Simulation summary

At the vdW-DF3-opt1 level, NiIn2 (space group Fm-3m) (+1% biaxial strain in the (001) plane) shows a V/N of 19.4 Å³/atom.
According to r2SCAN meta-GGA, tetragonal TiIrRhIn (space group I-4m2, #119) has an average DOS within approximately ±0.2 eV of the Fermi level of 0.285 states/eV per atom, a Fermi velocity averaged over the Fermi surface of 6.536 10⁵ m/s, an isotropically averaged Drude plasma energy of 4.638 eV, a ħω_p,c of 7.585 eV, a mean ρ0 × λ over crystal directions of 15.64 10⁻¹⁶ Ω m² and a (ρλ)_ab of 89.91 10⁻¹⁶ Ω m².
According to r2SCAN meta-GGA, tetragonal AgZnBiO4 (space group I-4, #82) has a ΔHf of -0.77 eV atom⁻¹.
According to DFT (PBEsol), tetragonal KN3 (space group P4/mmm, #123) has a C44 of 0.14 GPa.
At the r2SCAN meta-GGA level, Y4PAsBi2 (space group P2/m) (remark: without LO-TO splitting) shows a highest-frequency Γ mode without LO–TO splitting of 245 cm^-1.
At the r2SCAN meta-GGA level, orthorhombic GaAlAsSb (space group Pmm2, #25) shows a longest As bond length in the first coordination shell of 2.510 Å.
At the r2SCAN meta-GGA level, AgHgPSe4 (space group Pc) shows a conduction-band effective mass of 0.16 mₑ.
At the LC-ωPBE level, orthorhombic Li2O (space group Pnma, #62) (ε_[100] = +0.8%, uniaxial) shows a calculated minimum direct band gap of 13.23 eV.
According to PBEsol+DMFT, CsCl-type RhIn (space group Pm-3m, #221) has a highest long-lived on-site d-electron moment in the paramagnetic (PM) phase of 0.087 μ_B, an instantaneous d-shell moment (maximum over sites) of 1.142 μ_B and a quasiparticle mass renormalisation of 1.141.
According to HSE06+BSE, cubic Cs2NaAlF6 (space group Fm-3m, #225) (under biaxial strain of +1% in the (001) plane) has an Eb (lowest direct exciton) of 1.354 eV and an index of refraction n at a wavelength of 589 nm accounting for electron-hole attraction of 1.554.
At the SevenNet-l3i5 (machine-learned potential) level, Ti2C (space group P-3m1) shows a minimum optical phonon frequency ω_min at the Γ point (imaginary modes negative) of 224.5 cm^-1.
According to r2SCAN meta-GGA, Cs2InBiIBr5 (space group P1) (remark: doubtful) has a V/N of 41.9 Å³/atom.
According to r2SCAN meta-GGA, hexagonal Ta4ZnAlN2 (space group P-6m2, #187) has a ΔHf of -0.65 eV atom⁻¹.
According to PET-OMAD-S (machine-learned potential), trigonal NbMoSi2C4 (space group P3m1, #156) (under 4 GPa) (remark: without LO-TO splitting) has a highest-frequency Γ mode without LO–TO splitting of 776 cm^-1.
At the DFT (PBEsol) level, Cu3VSe3Te (space group R3m) shows a ΔHf of -0.40 eV atom⁻¹.
At the HSE03 level, orthorhombic In2Ga2N3As (space group Pmm2, #25) shows an average DOS within approximately ±0.2 eV of the Fermi level of 0.089 states/eV per atom.
According to r2SCAN meta-GGA, rhombohedral LaNi2Ga (space group R-3m, #166) has a mass per unit volume of 7.436 g cm⁻³, a mean NN distance of 2.538 Å, a length of lattice vector a of 4.170 Å, a c-axis length of 14.51 Å and a mean bond length between the Ga site and its 6 nearest neighbours of 2.442 Å.
According to r2SCAN meta-GGA, Cs2Mg2SnTe4 (space group C2/m) has a directional harmonic mean hole mass ⟨1/mh*⟩⁻¹ of 0.802 mₑ.
At the rev-vdW-DF2 level, orthorhombic Zr2CdN (space group Cmcm, #63) shows a calculated band-gap energy of 0.00 eV.
According to TM, tetragonal Mg2SSe (space group P-4m2, #115) has a ΔHf of -0.97 eV atom⁻¹.
At the DFT (PBEsol) level, KInS2 (space group P3m1) (remark: doubtful: the cell is unstable against strain in DFT) shows a C11 of 69.92 GPa, a C12 of 31.94 GPa, a C13 of 23.14 GPa, a C33 of 95.22 GPa and a C44 of -22.93 GPa.
According to SevenNet-0 (machine-learned potential), monoclinic Cd4SSe2Te (space group Cm, #8) has a Debye characteristic temperature from elastic data of 162.7 K.
According to DFT (PBEsol), monoclinic K3Sc3SeS2Te3 (space group Cm, #8) has a directional harmonic mean hole mass ⟨1/mh*⟩⁻¹ of 0.313 mₑ, a VRH shear modulus G of 25.04 GPa, an E_Hill of 62.25 GPa, a highest phonon frequency at q = 0 for the cell used in the calculation of 280.4 cm^-1, an energy relative to the composition-weighted average of KScSeTe and KScSTe in their R3m forms of 0.841 meV per atom and a Poisson's ratio (Hill) of 0.243.
According to HSEsol, cubic Ba2YPdO6 (space group Fm-3m, #225) has a calculated band-gap energy of 0.00 eV.